Computed values

Task: estimate the MACE-MPA-0+D3(BJ) (machine-learned potential) result for Mg2BrCl3 in Pm, No. 6.
Answer: atomic volume 23.3 Å³/atom

Task: estimate the MACE-MPA-0 (machine-learned potential) result for LiGa3 in Pm-3m, No. 221.
Answer: bulk modulus B 42 GPa

Q: What does PBEsol give for MnFePtNi9 in P3m1, No. 156?
A: The unit-cell parameter a is 5.004 Å, the lattice constant c is 6.130 Å, the mass density is 10.42 g/cm3 and the mean distance to the closest neighbouring atom is 2.464 Å.

Task: estimate the r2SCAN result for NbMoV2O8 in Pmmm.
Answer: D(E) averaged from about 0.4 eV below to about 0.4 eV above EF 0.383 states/eV per atom, spin polarization P close to the Fermi level 71.86 % and largest local spin magnetic moment μ_spin 1.661 μB

Q: What does PBE give for Pb5SSeTe3 in I4mm, No. 107 (uniaxially strained by -0.8% along [001])?
A: The atomic volume is 32.6 Å³/atom.

Task: estimate the PET-MAD-S 1.6 (machine-learned potential) result for a 2D form of Ga2SeS.
Answer: frequency of the lowest Γ-point optical mode (negative values denote imaginary frequencies) 62.27 cm⁻¹

Task: estimate the r2SCAN result for ScInN2 in Pmm2, No. 25.
Answer: theoretical band gap 1.85 eV

Task: estimate the PET-OMat-S (machine-learned potential) result for TaSi2C3 in I-4m2.
Answer: atomic volume 11.7 Å³/atom